First-principles data

monolayer InSe on Sb(0001) was studied in r2SCAN+rVV10 with HSE06 band edges (remark: this method failed a lab check: a barrier's change between two contacts, against spectra), where its Ec − EF at the interface equals 0.469 eV and its EF − Ev at the interface equals 1.94 eV. P4_2/nmc HgI2 (001)/F-43m GaAs (110) was studied in r2SCAN+rVV10 with HSE06 band edges, where its barrier height for holes going from HgI2 to GaAs equals -1.12 eV and its barrier height for electrons going from GaAs to HgI2 equals -0.659 eV. Within r2SCAN+rVV10 with HSE06 band edges, P2/c InNbO4 (010)/R-3c Al2O3 (01-12) is found to have a barrier height for holes going from InNbO4 to Al2O3 of -0.282 eV and a barrier height for electrons going from Al2O3 to InNbO4 of -3.61 eV. Fm-3m MgO (100)/Pbcn Rh2S3 (001), coincidence cell 2 was studied in r2SCAN+rVV10 with HSE06 band edges, where its barrier height for holes going from MgO to Rh2S3 equals -0.612 eV and its barrier height for electrons going from Rh2S3 to MgO equals 4.94 eV. Fm-3m Co2MnSi(110) on Fm-3m Ba2MgWO6(110) was studied in r2SCAN+rVV10, where its shortest interatomic distance across the interface equals 1.75 Å and its interface dipole equals 1.74 eV. CdGaON (Pca21) was studied in hybrid DFT (HSE06), where its valence band complexity factor Nv*K* from HSE06 equals 1.9, its HSE06 hole effective mass along the lightest direction equals 0.77 m₀, its largest eigenvalue of the HSE06 hole effective mass tensor equals 4.27 m₀, its smallest HSE06-calculated vertical energy distance from the hole band to the next band near the VB edge equals 0.02 eV, its assured p-type complexity factor at the HSE06 level equals 1.9 and its assured hole DOS mass mdh calculated with the HSE06 hybrid functional equals 1.89 m₀. I4/mcm Ta2Si (112) with an I4/mmm In (101) overlayer was studied in r2SCAN+rVV10, where its work of separation equals 2.66 J/m2, its shortest interatomic distance across the interface equals 2.76 Å and its Φ(In) − Φ(Ta2Si) equals 0.154 eV. Within r2SCAN+rVV10, I-4 Cu2ZnSnSe4 (100) with a P-6m2 NbN (10-10) overlayer (remark: this method failed a lab check: work of separation) is found to have a work of separation of 0.239 J/m2. Within HSE06+SOC, the Si1−xGex (x = 0.65625)/Si heterojunction, coherently strained to (001)-oriented Si0.75Ge0.25 is found to have a barrier height for electrons going from Si0.34375Ge0.65625 to Si of -0.391 eV, a barrier height for holes going from Si0.34375Ge0.65625 to Si of 0.563 eV, a calculated bandgap of Si0.34375Ge0.65625 of 0.789 eV and a calculated bandgap of Si of 0.961 eV. R-3m Bi4Se3(0001) on P21/c Mg3P2O8(011) was studied in r2SCAN+rVV10, where its shortest interatomic distance across the interface equals 2.87 Å and its interface dipole equals -0.363 eV. R-3c Cr2O3(0001) on F-43m CdS(111)B, fit 2 was studied in r2SCAN+rVV10, where its work of separation equals 1.07 J/m2, its shortest interatomic distance across the interface equals 2.21 Å and its interface dipole equals -0.390 eV. Cmcm CrB(021) on R-3m Bi2Te2S(0001), fit 2 was studied in r2SCAN+rVV10 (remark: this method failed a lab check: work of separation), where its work of separation equals 2.14 J/m2.